[HSEsol] PtCu3 (P63/mmc) (remark: doubtful: it includes the strain energy of another functional's geometry): total energy with respect to the Pm-3m structure = 23.92 meV per atom
[HSE06] Ti3In (Pmmn) (remark: doubtful: it includes the strain energy of another functional's geometry): total energy with respect to the Pm-3m structure = -40.30 meV per atom
[PBEsol+D3] Mg3ZnO4 (P4/mmm): total energy with respect to the Pm-3m structure = 2.27 meV per atom
[LDA] Sc3GaO (Pmmm) (remark: doubtful: it includes the strain energy of another functional's geometry): total energy with respect to the Pm-3m structure = 115.4 meV per atom
[PBEsol] cubic potassium tantalate, initial symmetry P4mm: total energy with respect to the Pm-3m structure = 0.00 meV per atom